Calculations on As2I3PTe3 (space group P31m) with optB86b-vdW yield a calculated density of 5.62 g/cm3 and an energy relative to the most stable decomposition products of 30 meV atom⁻¹.

With r2SCAN, we obtain for Au2In2Li3Mg (space group P-4m2) an energy width ΔE of the transparent range above the lowest plasmon resonance of 0.00 eV, a hyperbolic bandwidth of 0.00 eV, a CIELAB chroma of 48, a L* colour parameter of 85, an a* of 10 and a b* value of 46.

With Boltzmann equation in PET-OMat, on a structure that the potential relaxed and DFT didn't, we obtain for arsenopyrite-type RuSbTe (space group P21/c) (temperature: 300) an orientationally averaged κph at room temperature from the BTE with MLIP force constants of 16.29 W/m·K, a κL along the highest-κL direction (BTE, MLIP, 300 K) of 17.00 W/m·K, a smallest eigenvalue of κ_lat (ML potential, phonon BTE, T = 300 K) of 15.67 W/m·K, a ratio of κL along the most conductive direction to that along the least conductive at room temperature (Boltzmann transport, ML interatomic potential) of 1.08, an orientation-averaged phonon thermal conductivity at room temperature excluding phonon-isotope scattering (BTE with MLIP force constants) of 17.15 W/m·K and a mean ratio of phonon linewidth to phonon frequency at room temperature from the Boltzmann equation with MLIP force constants of 0.3 %.

Calculations on KSn (space group C2/c) (temperature: 300) with Boltzmann equation in PET-MAD, on a structure that the potential relaxed and DFT didn't yield a coherence fraction κC/κL at room temperature (MLIP, BTE) of 26 %, a 4ph share of the total scattering rate of heat-carrying phonons at room temperature (phonon BTE with an ML potential) of 15 % and a phonon MFP at 50% of cumulative κL at room temperature from the Boltzmann transport equation with an MLIP of 12.2 nm.

With r2SCAN, we obtain for Er2PdSn6 (space group Cmmm) a ΔHf of -0.52 eV per atom.

Calculations on PtP2I2 (space group P21/c) with r2SCAN+rVV10 yield a calculated density of 6.11 g/cm3, an energy relative to the most stable decomposition products of 87 meV atom⁻¹ and a cohesive energy of the solid of 3.62 eV per atom.

With r2SCAN, we obtain for NaLuHg2O4 (space group C2/m) a ΔHf of -1.75 eV per atom.

With r2SCAN, we obtain for Sc3Se8 (space group R-3) a net magnetic moment μ of 0.00 Bohr magnetons per atom.